Calculated properties

crystal	symmetry	case	method	unit-cell parameter a [Å]	b lattice parameter [Å]	c-axis lattice parameter [Å]	D_calc [g/cm3]	average nearest-neighbor distance ⟨d_NN⟩ [Å]	shortest Co–neighbor distance in the first coordination shell [Å]
NiCo2Zr2	Immm	ε_biax = -0.8% in the (001) plane	r²SCAN	3.923	4.992	7.559	8.054	2.426	2.274